First-principles data

La2Ni4ZnAl3 (P-4m2) | MACE-MPA-0 (machine-learned potential) | elastic constant C11: 110.3 GPa | elastic constant C12: 39.16 GPa | elastic constant C13: 67.05 GPa | elastic constant C33: 86.90 GPa | elastic constant C44: -69.46 GPa
tetragonal Co2 Ge1 Ru2 Si1 (P4mm) | DFT (PBEsol) (remark: doubtful: the cell is unstable against strain in DFT) | elastic constant C11: 272.6 GPa | elastic constant C12: 125.5 GPa | elastic constant C13: 149.3 GPa | elastic constant C33: 382.5 GPa | elastic constant C44: -33.44 GPa
trigonal F6 Ni1 Tl2 (P-3m1), on the lattice of PdTl2F6 | PET-MAD-S 1.6 (machine-learned potential) | elastic constant C11: 31.08 GPa | elastic constant C12: 20.28 GPa | elastic constant C13: 2.94 GPa | elastic constant C33: 28.30 GPa | elastic constant C44: 3.58 GPa
trigonal Al2 B1 In3 P6 (P3m1) | GFN1-xTB (tight binding) | elastic constant C11: 64.77 GPa | elastic constant C12: 95.55 GPa | elastic constant C13: 51.68 GPa | elastic constant C33: 142.5 GPa | elastic constant C44: 23.45 GPa
trigonal Mo2 Se8 Zr1 (P-3m1) | r²SCAN+D3(BJ) (remark: doubtful: the cell is unstable against strain in DFT) | elastic constant C11: 5.36 GPa | elastic constant C12: 107.5 GPa | elastic constant C13: 17.06 GPa | elastic constant C33: 22.27 GPa | elastic constant C44: -36.51 GPa
cubic Ag7 Nb1 (Fm-3m) | HISS (remark: doubtful: the cells may be in different spin or electronic states, so their differences needn't come from the stated change) | elastic constant C11: 111.0 GPa | elastic constant C12: 95.42 GPa | elastic constant C44: -11.99 GPa
rhombohedral Ag1 Br3 (R-3m) | optB88-vdW | elastic constant C11: 25.62 GPa | elastic constant C12: 18.60 GPa | elastic constant C13: 32.26 GPa | elastic constant C33: 98.39 GPa | elastic constant C44: -4.22 GPa
CdPb3Se4 (I-42m) | MACE-MPA-0 (machine-learned potential) | elastic constant C11: 38.89 GPa | elastic constant C12: 31.56 GPa | elastic constant C13: 31.15 GPa | elastic constant C33: 38.51 GPa | elastic constant C44: -3.98 GPa
rhombohedral Cu1 F6 Hf1 (R-3) | SevenNet-0 (machine-learned potential) | elastic constant C11: 18.16 GPa | elastic constant C12: 8.87 GPa | elastic constant C13: 15.59 GPa | elastic constant C33: 56.09 GPa | elastic constant C44: 2.13 GPa
cubic Cr1 Ge1 Ir2 (Fm-3m) | PET-OMat-S (machine-learned potential) (remark: doubtful: the cell is unstable against strain in DFT) | elastic constant C11: 63.73 GPa | elastic constant C12: 270.9 GPa | elastic constant C44: 46.71 GPa
rhombohedral Bi2 K2 Na2 Zn1 (R-3m) | PET-OMat-S (machine-learned potential) | elastic constant C11: 19.49 GPa | elastic constant C12: 6.11 GPa | elastic constant C13: 6.12 GPa | elastic constant C33: 26.36 GPa | elastic constant C44: -9.40 GPa
RuCuPtAl (F-43m) | PET-OMat-S (machine-learned potential) | elastic constant C11: 144.9 GPa | elastic constant C12: 198.8 GPa | elastic constant C44: 42.78 GPa